According to r2SCAN+rVV10, Y4GeSiTe2 [P2/m] (remark: metallic, and in good metals electrons carry most of the heat) has a ratio of bulk to shear moduli (K/G) of 1.53, a longitudinal elastic wave velocity (v$_{l}$) of 4.78 km s⁻¹, a speed of sound (transverse waves) of 2.82 km s⁻¹, an average sound velocity of 3.13 km s⁻¹, a Debye temperature of 309 K and a minimum lattice thermal conductivity κ$_{min}$ of 0.64 W/(m·K).